Computed values

With r2SCAN+rVV10, we obtain for MgZnGe2As4 in I-4 a larger of the average electron and hole effective masses of 0.35 m_e. Calculations on 2H-LiNbS2 in P6_3/mmc, No. 194 with r2SCAN+rVV10 yield a larger of the average electron and hole effective masses of 0.61 m_e.